Q: What does PBE+D3(BJ) give for CaPbF4 (space group P4/nmm)?
A: The density is 5.660 g/cm^3, the average nearest-neighbor distance ⟨d<sub>NN</sub>⟩ is 2.295 Å, the cell length a is 4.448 Å, the cell length c is 9.587 Å and the average distance from the Ca site to its 4 nearest neighbors is 2.367 Å.

Q: What does DFT-PBE give for ZrNbO4 (space group P-4m2)?
A: The density is 6.166 g/cm^3, the average nearest-neighbor distance ⟨d<sub>NN</sub>⟩ is 2.059 Å, the cell length a is 3.594 Å, the cell length c is 5.174 Å and the average distance from the Nb site to its 4 nearest neighbors is 2.044 Å.